Calculated properties

crystal & symmetry & theory & result \\
\hline
YMoN$_{3}$ & C2/c & r2SCAN & conduction-band effective mass 1.60 mₑ \\
BaCa$_{2}$Sn & Cmcm & r2SCAN & shear elastic modulus 12.9 GPa; elastic modulus 32.3 GPa; ν 0.26; volumetric mass density 3.49 g/cm^3; bulk modulus −V(∂P/∂V) 20.6 GPa; universal anisotropy index A^U 3.0 \\